formula; case; theory; remark; EA_vert [eV]; VDE (anion) [eV]
gaseous CrS3; name: chromium trisulfide; ωB97M-V//ωB97X-D3(BJ); "not checked against measurements; spin-contaminated; not a one-electron transition, so may not be a spectrum's first strong band"; 3.50; 3.66